DFT results

[r²SCAN] WSO2 (space group Cmmm): density = 5.607 g/cm³, mean distance to the nearest neighbour = 2.015 Å, lattice constant a = 8.500 Å, lattice constant b = 12.41 Å, lattice constant c = 4.177 Å, mean distance from O to its 2 nearest neighbours = 1.964 Å